Crystal; Space group; Case; Functional; Remark; Seebeck coefficient at 300 K (doping 1e+18 per cm³) [μV/K]; Seebeck coefficient at 300 K (doping 1e+19 per cm³) [μV/K]; Seebeck coefficient at 300 K (doping 1e+20 per cm³) [μV/K]; Seebeck coefficient at 300 K (doping 1e+21 per cm³) [μV/K]
SmN; Fm-3m, No. 225; valence-band holes; r²SCAN + spin-orbit coupling; The undoped crystal's own electrons and holes change the coefficient by 10 μV/K or more up to 10¹⁹ per cm³ at 300 K, up to 10²⁰ at 600 K and up to 10²⁰ at 900 K, and the second set's often at heavier doping and lower temperature too. Those values, of which some even have their sign reversed, hang on the gap, and on giving electrons and holes the same relaxation time. r2SCAN usually makes a gap too narrow. In the DFT code and without spin-orbit coupling, HSE06 gives these bands a gap of 0.65 eV; 59; 299; 158; 71